| crystal | symmetry | system | theory | remark | result |
|---|---|---|---|---|---|
| WO2F2_ads on tungsten (110) | - | - | rev-vdW-DF2 | this method missed its lab check | adsorption energy E_ads (negative = bound) -3.74 eV; E_f (vs. W(s), HF(g), H2O(g), H2(g)) -4.51 eV |
| wurtzite GaN with Yb on 16.7% of the cation sites | - | stress-free, one quasi-random Ga40Yb8N48 cell | PBEsol | not checked against measurements | lattice constant a 3.275 Å; unit-cell edge c 5.240 Å |
| dried amorphous SiO2 substrate with exposed, strained silicon sites and 1.4 × 10¹⁴ free OH groups per cm² | - | C atom (bonded to 3 C and Hf; one of 2 alike) of intact adsorbed Hf(MeCp)2Me(OMe), areal coverage of 0.69 per square nanometer | r2SCAN ΔSCF on r2SCAN+rVV10 geometries | not checked against measurements; one small patch, and a learned potential made the glass; the surface is metastable, as it has a lower form | core-level C 1s binding-energy shift (relative to C bonded to 3 C and Hf in gaseous Hf(MeCp)2Me(OMe)) -0.23 eV; initial-state part of the C 1s shift (relative to C bonded to 3 C and Hf in gaseous Hf(MeCp)2Me(OMe)) 0.53 eV; final-state (screening) part of the C 1s shift (relative to C bonded to 3 C and Hf in gaseous Hf(MeCp)2Me(OMe)) -0.76 eV |
| Si | - | substitutional nickel impurity, charge -2, spin 1, about C3v symmetry, nucleus: Si with 1 Ni at 2.26 Å and 3 Si at 2.35 to 2.37 Å, 2.26 Å from the atom with the most spin, mean of 3 alike | DD-PBE0 on HSE06 geometries | - | Voronoi spin population of the atom 0.157 electrons |
| zinc-blende GeSi | F-43m | interstitial Ni, ordered model, neutral | PBEsol (partly with r2SCAN force constants) + T-matrix and Boltzmann transport | the same calculation in r2SCAN missed its lab check; the real, disordered material conducts heat much less well; rough, as an atom is too loosely held to be harmonic | defect density required to reduce the lattice thermal conductivity by 10% at room temperature 2.8e+18 cm⁻³; defect density required to reduce the lattice thermal conductivity by 50% at room temperature 6.9e+19 cm⁻³ |
| gaseous MoCp2(OMe) | - | name: bis(cyclopentadienyl)(methoxo)molybdenum | binary-encounter-Bethe (BEB) theory on Hartree-Fock orbitals with an ωB97M-V threshold | not checked against measurements; Hartree-Fock's electronic state may differ from DFT's | σ_ion (total, electron impact, 8 eV) 0.320 Å²; σ_ion (total, electron impact, 10 eV) 1.24 Å²; σ_ion (total, electron impact, 12 eV) 3.00 Å²; σ_ion (total, electron impact, 15 eV) 5.86 Å²; σ_ion (total, electron impact, 20 eV) 12.0 Å²; σ_ion (total, electron impact, 30 eV) 21.4 Å² |
| free-standing (-111) slab of monoclinic (P21/c) HfO2 with 6 cation layers | - | 2×1 in-plane supercell, unpassivated | one-shot HSE06 on r2SCAN+rVV10 orbitals and geometries | this method missed its lab check; the k-mesh can miss a band edge | IE from the bulk valence band edge (two-face mean) 8.02 eV |
| Bi at the coincidence interface of Cu(111) with Ru(0001) | - | most stable site, one solute atom per 0.72 nm², matched at 13:12 surface cells, rotated by 16.1°, Ru strained by -2.7% and -2.7% | r2SCAN | an idealized interface, with no sites tried inside the Ru | nearest Ru neighbour distance from the Bi solute 2.57 Å; nearest Cu neighbour distance from the Bi solute 2.60 Å; Bader charge of solute Bi 0.26 e; V_Voronoi of the Bi solute 14.3 Å³ |
| amorphous In-Ga-Zn-O (In:Ga:Zn = 1:3:2) | - | O atom (bonded to 2 In and 1 Ga; 2.91 Å from the defect) at interstitial H (charge +1; as a hydroxyl; nearest metals Ga at 2.4 Å, In at 2.7 Å, In at 2.7 Å, Ga at 3.0 Å and Zn at 3.3 Å) | r2SCAN | such values missed their lab check; a learned potential made the glass | ¹⁷O quadrupole coupling constant (C_Q) 5.02 MHz; η_Q 0.20 |
| gas-phase reaction e + BCl(OH2) → B(OH2) + Cl⁺ + 2e | - | - | PBE0-D3(BJ)//ωB97X-D3(BJ) | not checked against measurements | thermodynamic threshold (T = 0 K) 18.00 eV |
| indium zinc oxide (amorphous, 1 In per 3 Zn) | - | O atom (neighbours Zn at 1.96 Å (which has 4 O), Zn at 2.02 Å (4 O), Zn at 2.03 Å (4 O), In at 2.13 Å (5 O)), no defects, quench #1, broadening = 1 eV, energy calibrated to expt. ZnO peak | r2SCAN with half a core hole | such values missed their lab check; a learned potential made the glass | oxygen K-edge XAS onset (0.25 Mb cross-section threshold) 531.41 eV; center of mass of the O K-edge XAS spectrum between 528 and 548 eV 538.86 eV; O K-edge XAS peak position (1st of 3 peaks) 533.9 eV; energy of the 2nd of 3 peaks in the O K-edge XANES 535.8 eV; O K-edge photoabsorption peak location (no. 3 of 3) 545.5 eV |
| surface-bound SiCH3 on (10-11)-oriented hexagonal MoSi2 with silicon termination | - | - | rev-vdW-DF2 | - | shortest adsorbate-surface Si-Si bond length 2.48 Å; shortest Si-Mo distance (adsorbate Si, surface Mo) 2.59 Å; C–H bond distance in the adsorbate 1.10 Å; C–Si bond distance in the adsorbate 1.89 Å |
| monoclinic ordered Ga0.125Al0.875N | Cm, monoclinic | yttrium dopant on a gallium site, atomically ordered alloy, each species in equilibrium with its pure elemental phase | rev-vdW-DF2 with HSE06 band edges | not checked against measurements | defect formation energy at mid-gap -0.33 eV; ground-state defect charge for E_F − E_V = E_g/2 0.00 e |
| gas-phase reaction [Mo(OH)5]2 → 2 Mo(OH)5 | - | - | a collision-limit estimate on r2SCAN-D4//PBE0-D3(BJ) | not checked against measurements; a ground state's spin is unsure; at the collision or kT/h limit | maximum possible log10 k∞ at 300 °C, k∞ in s⁻¹ 13.1 |
| amorphous Al2O3 with 7.2 × 10¹⁴ F atoms/cm² | - | etch step *AlF + HF(g) → *AlF-F + H (on 1 O) (HF splitting its H-F bond), at a site with one Al that starts bonded to F at 1.78, O at 1.80, O at 1.88, O at 1.88 and O at 1.88 Å, 1.11 nm² cell | r2SCAN+rVV10 | one patch of a glass that a learned potential made; one site of one small amorphous model; the surface is metastable, as it has a lower form | slab HOMO energy vs. vacuum before the reaction step -8.39 eV; vacuum-referenced lowest unoccupied eigenvalue of the slab prior to the step -3.91 eV; change in the slab's outward dipole per simulation cell on going from the unreacted surface to the saddle point -0.03 e Å |
| dissociation step *CH3N(CH)NH2 → *CH3NCH + *NH2 on the (111) facet of Rh | - | - | optB88-vdW//rev-vdW-DF2 | not checked against measurements | ΔE of reaction with adsorbates at infinite separation -1.32 eV |
| polar orthorhombic Hf0.5Zr0.5O2 (space group Pca2_1) with 12.5% of the cations replaced by Al and 12.5% by Ta | - | fully relaxed, one Hf12Zr12Al4Ta4O64 special quasirandom structure (SQS), single-domain, x_1 along the long axis and x_3 along P, with P referenced to fluorite | PBEsol | not checked against measurements | stiffness coefficient C44 67 GPa; stiffness coefficient C55 45 GPa; stiffness coefficient C66 92 GPa |
| gaseous Sn(SH)2 | - | name: bis(sulfanyl)tin | ωB97M-V//ωB97X-D3(BJ) | - | Sn 5p character of the excess-electron orbital in the relaxed anion 87 %; S 3p character of the excess-electron orbital in the relaxed anion 9 %; root-mean-square (RMS) radius of the orbital occupied by the extra electron in the geometry-optimized anion 2.1 Å |
| bare Cu(111) | - | butylamine adsorbed, 0.88 nm² cell | transition-state theory on rev-vdW-DF2//r2SCAN+rVV10 | this method missed its lab check on desorption | Arrhenius activation energy of molecular desorption at 250 °C 0.91 eV; log10(k_des/s⁻¹) for molecular desorption at 150 °C 6.6; log10(k_des/s⁻¹) for molecular desorption at 250 °C 8.7; log10(k_des/s⁻¹) for molecular desorption at 350 °C 10.1; log10(k_des/s⁻¹) for molecular desorption at 450 °C 11.1 |
| cubic Al | Fm-3m, cubic | Ga on Al's site at the coherent twin boundary on (111) | PBEsol on rescaled r2SCAN geometries (VASP) | not checked against measurements | segregation energy at the site closest to the fault plane (negative = bound) -0.029 eV |
| 4H-SiC | - | boron dopant on a carbon site, 4H polytype, charge -1, on the C site with 4 Si at 1.89 Å, atom: B with 4 Si at 1.91 Å, part of the defect | HSE06 ΔSCF on r2SCAN geometries | such values missed their lab check, which had only other elements | B 1s core-level binding energy shift relative to substitutional B on the Si site in charge state -1 -4.02 eV |
| electron-impact fragmentation of AlCl2Br gas into the cation AlCl2⁺ and the atomic anion Br⁻ | - | - | B2GP-PLYP-D3(BJ)//ωB97X-D3(BJ) | not checked against measurements | thermodynamic threshold (T = 0 K) 8.78 eV |
| Ru(CO)2_ads on ruthenium (0001) | - | - | rev-vdW-DF2 | - | shortest adsorbate-surface Ru-Ru bond length 2.49 Å; shortest C-Ru distance (adsorbate C, surface Ru) 2.01 Å; shortest O-Ru distance (adsorbate O, surface Ru) 2.26 Å; Ru–C bond distance in the adsorbate 1.91 Å; d_max(C-O) within the adsorbate 1.27 Å; Ru–O bond distance in the adsorbate 2.13 Å |
| wurtzite-structure GaN with 16.7% of its cation sites occupied by Y | - | (0001) layer biaxially strained by 0%, one Ga40Y8N48 quasirandom cell, no configurational averaging | r2SCAN+rVV10 | this method missed its lab check | ε∞ (E ⊥ c) 5.76; ion-clamped dielectric constant parallel to c 5.86 |
| isolated Fe⁰–Se⁰ atom pair | - | lowest electronic state found, unrestricted calculation | scalar-relativistic r2SCAN | - | spin-squared expectation value ⟨S²⟩ at 0.25 Å 2.00; spin-squared expectation value ⟨S²⟩ at 0.3 Å 2.00; spin-squared expectation value ⟨S²⟩ at 0.35 Å 2.01; spin-squared expectation value ⟨S²⟩ at 0.4 Å 2.00; spin-squared expectation value ⟨S²⟩ at 0.45 Å 2.01; spin-squared expectation value ⟨S²⟩ at 0.5 Å 2.03 |
| protolytic elimination of HBr from NbBr5 + HI to form NbBr4I in the gas phase | - | - | PW6B95-D3(BJ)//ωB97X-D3(BJ) | the same calculation in ωB97M-V missed its lab check on transition metals' reaction enthalpies | enthalpy of reaction at 298 K 4.5 kJ/mol |
| decomposition of adsorbed Mo(C6H6)2 to adsorbed Mo(C6H6) and C6H6 over the molybdenum (110) surface with 1.1 preadsorbed C6H6 per square nanometer | - | 1.75 nm² of surface per periodic cell | r2SCAN+rVV10//rev-vdW-DF2 | the same calculation in rev-vdW-DF2 missed its lab check on clean surfaces' barriers; the barrier may be too high, as the path starts above the reactants' lowest state; a lower path, on which other bonds change too, may exist; the path may rise further; only an estimate, as no saddle converged | reaction barrier measured from the adsorbed reactant 1.52 eV |
| Cl on O's site in amorphous In-Ga-Zn oxide (In:Ga:Zn = 1:2:1) | - | at an O site originally bonded to Ga at 1.85 Å, Zn at 1.94 Å, In at 2.27 Å, Fermi level at the conduction band minimum, against ½Cl2 and ½O2 | HSE06 (relaxed in HSE06) | a learned potential made the glass; not checked against measurements; one site in one model | formation energy at charge +1 1.27 eV; formation energy at charge -1 2.58 eV |
| 3C-SiC (F-43m) at a substitutional Ga doping level of 7.6×10²⁰/cm³ (1.56% of Si sites) | - | periodically doped with neutral impurities, r2SCAN cell parameters from before doping, excluding SOC | TASK on r2SCAN geometries | the same calculation in HSE06 missed its lab check | calculated ΔE_g (undoped host, same hole density, jellium background) 0.021 eV; m*_h,opt of the undoped host at matched carrier density with jellium compensation 0.655 m₀; bare plasma frequency ω_p of the pristine host at equal hole density in a uniform neutralising background 1.26 eV |
| Au adatom on freestanding monolayer 1T-HfS2 | - | - | HSE06 | a shallow level, mostly set by the cell's size; depends on the cell's size; such values missed their lab check | donor level (+/0) above E_v 1.89 eV; donor level (+/0) below E_c 0.29 eV; vacuum-referenced (+1/0) charge transition level -5.17 eV |
| gallium zinc oxide (amorphous, 1 Ga per 1 Zn) | - | Ga atom (neighbours O at 1.80, 1.82 and 1.84 Å; nearest metal Zn at 2.77 Å; 1.89 Å from the defect) with the most spin in its sphere at an O vacancy (charge +1; the missing O was bonded to 2 Ga and 2 Zn; nearest metals Ga at 1.9 Å, Zn at 1.9 Å, Zn at 2.5 Å, Zn at 3.0 Å and Ga at 3.1 Å) | LAK on r2SCAN geometries | a learned potential made the glass; this form is never the stable one in HSE06 | s-orbital spin population in the atom's PAW sphere 0.049 electrons; p-orbital spin population in the atom's PAW sphere 0.061 electrons; spin-up minus spin-down d occupation in the atom's PAW sphere 0.015 electrons |
| orthorhombic Ni2Si | Pnma, orthorhombic | chlorine dopant on a silicon site | RPBE + defect scattering theory | not checked against measurements | Tr(Δρ_0)/(3c) (c → 0) 30.1 μΩ cm per at.% |